formula; system; method; remark; result
non-crystalline Ga-Zn oxide of metal composition Ga:Zn = 1:1; "O atom (bonded to 2 Ga and 1 Zn; 3.91 Å from the defect) at an O vacancy holding two H (charge +2; as one H on metal and a hydroxyl; the missing O was bonded to 1 Ga and 2 Zn; nearest metals Ga at 1.7 Å, Zn at 2.1 Å, Zn at 2.1 Å, Zn at 2.9 Å and Zn at 3.8 Å)"; LAK on r2SCAN geometries; "such values missed their lab check; a learned potential made the glass"; oxygen-17 quadrupolar coupling C_Q 4.96 MHz
initially bare tetragonal SrTiO3(001), SrO-ended, after adsorbing 14.9 HF per nm²; reaction HF(g) → HF(surface, split or whole), 1.21 nm² cell; r2SCAN+rVV10; "not checked against measurements; a rebuilt layer, which a real surface needn't reach"; "mean energy change of the reaction on going from zero to this coverage -1.69 eV; avg. reaction energy, initial coverage 9.9 nm⁻², final coverage as stated -1.48 eV"